Calculations on B2 Co13 Pd4 in Cmmm with r²SCAN yield a magnetic moment of 1.4 Bohr magnetons per atom.
With r2SCAN+rVV10, we obtain for Al5 Bi1 P4 in Cc a magnetic moment of 0.0 Bohr magnetons per atom.